At the DFT (LDA) level, SbAsTe3 in C2/m shows a mean atomic volume of 29.4 Å^3/atom.
At the DFT (r2SCAN) level, CdSnS in P3m1, #156 (+2.4% biaxial strain in the (0001) plane) shows a mean atomic volume of 24.5 Å^3/atom.
At the hybrid DFT (HSE06) level, ScAg5As in P4/mmm, #123 (-1% biaxial strain in the (001) plane) shows a mean atomic volume of 19.5 Å^3/atom.
At the Stillinger-Weber (force field) level, Cd5HgS5Te in P3m1, #156 (at 2 GPa) shows a mean atomic volume of 25.4 Å^3/atom.